Calculated properties

## LiO4PtRb3 (C2/c, #15)
DFT (r2SCAN) results
density of states effective mass for electrons: 24 m₀
CB effective density of states at room temperature: 3e+21 cm⁻³
energy difference from the first conduction band to the next with the same spin: 0.11 eV
m_h*: 13 m₀
density-of-states mass m_d* for holes: 16 m₀
effective density of states in the valence band at room temperature: 1.7e+21 cm⁻³

## C7H19IN2 (P2_1, #4)
r2SCAN+rVV10 results
density of states effective mass for electrons: 3.5 m₀
CB effective density of states at room temperature: 1.7e+20 cm⁻³
gap to the next-higher conduction band: 0.00 eV
m_h*: 7.3 m₀
density-of-states mass m_d* for holes: 9.1 m₀
effective density of states in the valence band at room temperature: 6.9e+20 cm⁻³

## CaCl6Cs2Cu (I4/mmm, #139)
r2SCAN+rVV10 results
density of states effective mass for electrons: 4.3 m₀
CB effective density of states at room temperature: 2.3e+20 cm⁻³
energy difference from the first conduction band to the next with the same spin: 4.70 eV
m_h*: 6.9 m₀
density-of-states mass m_d* for holes: 8.8 m₀
effective density of states in the valence band at room temperature: 6.6e+20 cm⁻³

## GaIr3Na4S8 (R-3m, #166)
DFT (r2SCAN) results
density of states effective mass for electrons: 1.1 m₀
CB effective density of states at room temperature: 2.7e+19 cm⁻³
gap to the next-higher conduction band: 0.13 eV
m_h*: 1.4 m₀
density-of-states mass m_d* for holes: 3.0 m₀
effective density of states in the valence band at room temperature: 1.3e+20 cm⁻³

## orthorhombic AgCl2Cs
r2SCAN+rVV10 results
density of states effective mass for electrons: 0.41 m₀
CB effective density of states at room temperature: 6.6e+18 cm⁻³
gap to the next-higher conduction band: 1.13 eV
m_h*: 1.5 m₀
density-of-states mass m_d* for holes: 5.6 m₀
effective density of states in the valence band at room temperature: 3.4e+20 cm⁻³

## FrLiMnSe2 (I-4m2, #119)
r2SCAN+rVV10 results
density of states effective mass for electrons: 1.1 m₀
CB effective density of states at room temperature: 2.7e+19 cm⁻³
energy difference from the first conduction band to the next with the same spin: 0.06 eV
m_h*: 1.3 m₀
density-of-states mass m_d* for holes: 1.2 m₀
effective density of states in the valence band at room temperature: 3.2e+19 cm⁻³

## Li10ZnP4S16 (P1)
DFT (r2SCAN) results
density of states effective mass for electrons: 2.5 m₀
CB effective density of states at room temperature: 1e+20 cm⁻³
gap to the next-higher conduction band: 0.05 eV
m_h*: 2.1 m₀
density-of-states mass m_d* for holes: 1.9 m₀
effective density of states in the valence band at room temperature: 6.6e+19 cm⁻³

## C9H27Si3Sn (R32, #155)
r2SCAN+rVV10 results
density of states effective mass for electrons: 1.1 m₀
CB effective density of states at room temperature: 2.8e+19 cm⁻³
gap to the next-higher conduction band: 0.35 eV
m_h*: 4.0 m₀
density-of-states mass m_d* for holes: 5.6 m₀
effective density of states in the valence band at room temperature: 3.3e+20 cm⁻³

## Er2N4SmTb (P2/m, #10)
DFT (r2SCAN) results
density of states effective mass for electrons: 0.45 m₀
CB effective density of states at room temperature: 7.6e+18 cm⁻³
gap to the next-higher conduction band: 0.01 eV
m_h*: 0.49 m₀
density-of-states mass m_d* for holes: 0.98 m₀
effective density of states in the valence band at room temperature: 2.4e+19 cm⁻³

## Br7GaK4 (C2, #5)
r2SCAN+rVV10 results
density of states effective mass for electrons: 1.1 m₀
CB effective density of states at room temperature: 2.8e+19 cm⁻³
gap to the next-higher conduction band: 1.84 eV
m_h*: 9.6 m₀
density-of-states mass m_d* for holes: 8.2 m₀
effective density of states in the valence band at room temperature: 5.9e+20 cm⁻³

## PtSbSi (P2_1/c, #14)
DFT (r2SCAN) results
density of states effective mass for electrons: 1.3 m₀
CB effective density of states at room temperature: 3.5e+19 cm⁻³
gap to the next-higher conduction band: 0.00 eV
m_h*: 0.28 m₀
density-of-states mass m_d* for holes: 0.66 m₀
effective density of states in the valence band at room temperature: 1.4e+19 cm⁻³

## Br4InMnNa (P2_1/m, #11)
r2SCAN+U+rVV10 results
density of states effective mass for electrons: 1.2 m₀
CB effective density of states at room temperature: 3.1e+19 cm⁻³
energy difference from the first conduction band to the next with the same spin: 0.02 eV
m_h*: 1.4 m₀
density-of-states mass m_d* for holes: 2.6 m₀
effective density of states in the valence band at room temperature: 1.1e+20 cm⁻³

## C18H22CuN4O8 (P-1, #2)
r2SCAN+rVV10 results
density of states effective mass for electrons: 9.0 m₀
CB effective density of states at room temperature: 6.8e+20 cm⁻³
energy difference from the first conduction band to the next with the same spin: 0.32 eV
absolute energy difference between the majority- and minority-spin conduction band edges: 0.34 eV
m_h*: 11 m₀
density-of-states mass m_d* for holes: 6.5 m₀

## Cl4I2TiTl2 (I4/mmm, #139)
r2SCAN+rVV10 results
density of states effective mass for electrons: 5.5 m₀
CB effective density of states at room temperature: 3.2e+20 cm⁻³
gap to the next-higher conduction band: 0.00 eV
m_h*: 0.64 m₀
density-of-states mass m_d* for holes: 1.1 m₀
effective density of states in the valence band at room temperature: 2.9e+19 cm⁻³

## BiO5PbV (C2/m, #12)
DFT (r2SCAN) results
density of states effective mass for electrons: 1.3 m₀
CB effective density of states at room temperature: 3.6e+19 cm⁻³
gap to the next-higher conduction band: 0.43 eV
m_h*: 1.6 m₀
density-of-states mass m_d* for holes: 2.2 m₀
effective density of states in the valence band at room temperature: 8.1e+19 cm⁻³

## As3Ba3Sc (P2_1/c, #14)
r2SCAN+rVV10 results
density of states effective mass for electrons: 3.2 m₀
CB effective density of states at room temperature: 1.4e+20 cm⁻³
gap to the next-higher conduction band: 0.00 eV
m_h*: 3.5 m₀
density-of-states mass m_d* for holes: 5.9 m₀
effective density of states in the valence band at room temperature: 3.6e+20 cm⁻³